DFT results

| Compound | Symmetry | Case | Theory | Formation energy [eV] |
|---|---|---|---|---|
| Al1 Co5 Nb1 Ti1 | No. 123 | neutral niobium vacancy (V_{Nb}), 32-atom supercell, referenced to the pure elements | PBEsol | 4.29 |